We ran DFT (r2SCAN) on Sc2BiS in R3m and found that its plasma frequency is 3.45 eV, its rms Fermi velocity is 3.70 ×10⁵ m/s, its resistivity times mean free path is 15.8 ×10⁻¹⁶ Ω m², its lowest plasma frequency is 2.40 eV, its highest plasma frequency is 3.87 eV and its resistivity times mean free path along best axis is 12.7 ×10⁻¹⁶ Ω m².

When the zirconium antimonide Zr5Sb in #65 is calculated with DFT (r2SCAN), the plasma frequency is 2.95 eV, the rms Fermi velocity is 2.51 ×10⁵ m/s, the resistivity times mean free path is 15.7 ×10⁻¹⁶ Ω m², the lowest plasma frequency is 2.70 eV, the highest plasma frequency is 3.21 eV and the resistivity times mean free path along best axis is 13.2 ×10⁻¹⁶ Ω m².

We ran DFT (r2SCAN) on the vanadium gallium phosphide V6GaP in #200 and found that its plasma frequency is 3.46 eV, its rms Fermi velocity is 2.34 ×10⁵ m/s, its resistivity times mean free path is 10.5 ×10⁻¹⁶ Ω m² and its spin polarisation of current is -6 %.

When the scandium copper germanide Sc2CuGe in #11 is calculated with DFT (r2SCAN), the plasma frequency is 2.57 eV, the rms Fermi velocity is 2.76 ×10⁵ m/s, the resistivity times mean free path is 22.2 ×10⁻¹⁶ Ω m², the lowest plasma frequency is 2.20 eV, the highest plasma frequency is 2.87 eV and the resistivity times mean free path along best axis is 19.4 ×10⁻¹⁶ Ω m².

When Sc5Pt2Au2 in Cmce is calculated with DFT (r2SCAN), the plasma frequency is 2.46 eV, the rms Fermi velocity is 2.46 ×10⁵ m/s, the resistivity times mean free path is 21.7 ×10⁻¹⁶ Ω m², the lowest plasma frequency is 2.13 eV, the highest plasma frequency is 2.76 eV and the resistivity times mean free path along best axis is 18.5 ×10⁻¹⁶ Ω m².

When the indium antimonide In8Sb in #139 is calculated with DFT (r2SCAN), the plasma frequency is 7.39 eV, the rms Fermi velocity is 11.2 ×10⁵ m/s, the resistivity times mean free path is 10.6 ×10⁻¹⁶ Ω m², the lowest plasma frequency is 7.27 eV, the highest plasma frequency is 7.64 eV and the resistivity times mean free path along best axis is 10.1 ×10⁻¹⁶ Ω m².

When YNi2Sn in P63/mmc is calculated with DFT (r2SCAN), the plasma frequency is 4.54 eV, the rms Fermi velocity is 5.04 ×10⁵ m/s, the resistivity times mean free path is 12.6 ×10⁻¹⁶ Ω m², the lowest plasma frequency is 3.21 eV, the highest plasma frequency is 5.07 eV and the resistivity times mean free path along best axis is 10.4 ×10⁻¹⁶ Ω m².

We ran DFT (r2SCAN) on the hafnium zirconium nickel arsenide HfZr2Ni4As4 in #6 and found that its plasma frequency is 1.12 eV, its rms Fermi velocity is 2.17 ×10⁵ m/s, its resistivity times mean free path is 91.6 ×10⁻¹⁶ Ω m², its lowest plasma frequency is 0.86 eV, its highest plasma frequency is 1.29 eV and its resistivity times mean free path along best axis is 69.5 ×10⁻¹⁶ Ω m².

We ran DFT (r2SCAN) on intermetallic BaLa2In3 in #123 and found that its plasma frequency is 3.35 eV, its rms Fermi velocity is 4.30 ×10⁵ m/s, its resistivity times mean free path is 26.0 ×10⁻¹⁶ Ω m², its lowest plasma frequency is 2.78 eV, its highest plasma frequency is 3.61 eV and its resistivity times mean free path along best axis is 20.8 ×10⁻¹⁶ Ω m².

When CoTeS in #156 is calculated with r2SCAN+rVV10, the plasma frequency is 4.41 eV, the rms Fermi velocity is 5.52 ×10⁵ m/s, the resistivity times mean free path is 14.2 ×10⁻¹⁶ Ω m², the lowest plasma frequency is 2.90 eV, the highest plasma frequency is 5.00 eV and the resistivity times mean free path along best axis is 11.1 ×10⁻¹⁶ Ω m².

We ran DFT (r2SCAN) on Mn5Co6Sb in Immm and found that its plasma frequency is 2.87 eV, its rms Fermi velocity is 2.47 ×10⁵ m/s, its resistivity times mean free path is 16.9 ×10⁻¹⁶ Ω m², its lowest plasma frequency is 2.55 eV, its highest plasma frequency is 3.09 eV and its resistivity times mean free path along best axis is 15.5 ×10⁻¹⁶ Ω m².

We ran DFT (r2SCAN) on the tungsten chromium phosphide WCrP2 in #26 and found that its plasma frequency is 1.80 eV, its rms Fermi velocity is 1.84 ×10⁵ m/s, its resistivity times mean free path is 30.7 ×10⁻¹⁶ Ω m², its lowest plasma frequency is 1.65 eV, its highest plasma frequency is 1.91 eV and its resistivity times mean free path along best axis is 26.1 ×10⁻¹⁶ Ω m².

When Ca4PdGa in C2/c is calculated with DFT (r2SCAN), the plasma frequency is 2.32 eV, the rms Fermi velocity is 3.20 ×10⁵ m/s, the resistivity times mean free path is 32.3 ×10⁻¹⁶ Ω m², the lowest plasma frequency is 2.23 eV, the highest plasma frequency is 2.42 eV and the resistivity times mean free path along best axis is 31.7 ×10⁻¹⁶ Ω m².

When Sc5As4S in #71 is calculated with DFT (r2SCAN), the plasma frequency is 3.45 eV, the rms Fermi velocity is 6.62 ×10⁵ m/s, the resistivity times mean free path is 28.0 ×10⁻¹⁶ Ω m², the lowest plasma frequency is 3.32 eV, the highest plasma frequency is 3.63 eV and the resistivity times mean free path along best axis is 25.7 ×10⁻¹⁶ Ω m².

We ran r2SCAN+rVV10 on V2SeS3 in #6 and found that its plasma frequency is 1.16 eV, its rms Fermi velocity is 2.12 ×10⁵ m/s, its resistivity times mean free path is 101 ×10⁻¹⁶ Ω m², its lowest plasma frequency is 0.48 eV, its highest plasma frequency is 1.56 eV and its resistivity times mean free path along best axis is 70.1 ×10⁻¹⁶ Ω m².

When intermetallic YCrAl11 in #12 is calculated with DFT (r2SCAN), the plasma frequency is 4.06 eV, the rms Fermi velocity is 5.25 ×10⁵ m/s, the resistivity times mean free path is 16.8 ×10⁻¹⁶ Ω m², the lowest plasma frequency is 2.66 eV, the highest plasma frequency is 4.66 eV and the resistivity times mean free path along best axis is 12.9 ×10⁻¹⁶ Ω m².

We ran DFT (r2SCAN) on YIrAsO in #129 and found that its plasma frequency is 3.57 eV, its rms Fermi velocity is 5.68 ×10⁵ m/s, its resistivity times mean free path is 22.2 ×10⁻¹⁶ Ω m², its lowest plasma frequency is 0.77 eV, its highest plasma frequency is 4.34 eV and its resistivity times mean free path along best axis is 15.1 ×10⁻¹⁶ Ω m².

When the samarium nickel silicide SmNi2Si2 in #139 is calculated with DFT (r2SCAN), the plasma frequency is 4.99 eV, the rms Fermi velocity is 4.83 ×10⁵ m/s, the resistivity times mean free path is 10.6 ×10⁻¹⁶ Ω m², the lowest plasma frequency is 4.54 eV, the highest plasma frequency is 5.77 eV and the resistivity times mean free path along best axis is 8.79 ×10⁻¹⁶ Ω m².

When Sc3Fe in Immm is calculated with DFT (r2SCAN), the plasma frequency is 2.41 eV, the rms Fermi velocity is 2.37 ×10⁵ m/s, the resistivity times mean free path is 21.4 ×10⁻¹⁶ Ω m², the lowest plasma frequency is 1.40 eV, the highest plasma frequency is 3.25 eV and the resistivity times mean free path along best axis is 12.1 ×10⁻¹⁶ Ω m².

When intermetallic Ba2Ag12Al5 in #166 is calculated with DFT (r2SCAN), the plasma frequency is 3.86 eV, the rms Fermi velocity is 5.78 ×10⁵ m/s, the resistivity times mean free path is 21.1 ×10⁻¹⁶ Ω m², the lowest plasma frequency is 3.72 eV, the highest plasma frequency is 4.13 eV and the resistivity times mean free path along best axis is 19.7 ×10⁻¹⁶ Ω m².

When intermetallic Mn2CuGa4 in #139 is calculated with DFT (r2SCAN), the plasma frequency is 5.55 eV, the rms Fermi velocity is 7.61 ×10⁵ m/s, the resistivity times mean free path is 13.1 ×10⁻¹⁶ Ω m², the lowest plasma frequency is 5.47 eV, the highest plasma frequency is 5.69 eV and the resistivity times mean free path along best axis is 11.9 ×10⁻¹⁶ Ω m².

We ran DFT (r2SCAN) on the strontium nickel silicide SrNi2Si2 in #70 and found that its plasma frequency is 3.58 eV, its rms Fermi velocity is 3.86 ×10⁵ m/s, its resistivity times mean free path is 15.8 ×10⁻¹⁶ Ω m², its lowest plasma frequency is 3.44 eV, its highest plasma frequency is 3.81 eV and its resistivity times mean free path along best axis is 14.5 ×10⁻¹⁶ Ω m².

We ran DFT (r2SCAN) on intermetallic WFe4Al3 in #123 and found that its plasma frequency is 3.01 eV, its rms Fermi velocity is 2.95 ×10⁵ m/s, its resistivity times mean free path is 17.1 ×10⁻¹⁶ Ω m², its lowest plasma frequency is 2.16 eV, its highest plasma frequency is 3.36 eV and its resistivity times mean free path along best axis is 14.4 ×10⁻¹⁶ Ω m².

We ran DFT (r2SCAN) on Ti4GeC3 MAX phase and found that its plasma frequency is 3.92 eV, its rms Fermi velocity is 4.64 ×10⁵ m/s, its resistivity times mean free path is 16.7 ×10⁻¹⁶ Ω m², its lowest plasma frequency is 3.89 eV, its highest plasma frequency is 3.93 eV and its resistivity times mean free path along best axis is 16.7 ×10⁻¹⁶ Ω m².